Calculated properties

When SrBi<sub>2</sub>Nb<sub>2</sub>O<sub>9</sub> in Cmc2<sub>1</sub> is calculated with r²SCAN, the binding energy of a hydrogen-like acceptor is 18.9 meV, the orbital radius of a hydrogen-like acceptor is 4.9 Å and the static permittivity that screens a point charge is 81.2.

We ran r²SCAN on BaAuGa in P6<sub>3</sub>/mmc and found that its bulk modulus is 48 GPa.

We ran r2SCANh on ScGa7Nb8O32 in Cm and found that its theoretical band gap is 4.89 eV.

When a Zr<sub>2</sub>Ti<sub>3</sub>Os(11-26) slab in R-3m is calculated with r²SCAN, the surface energy is 2.24 J/m².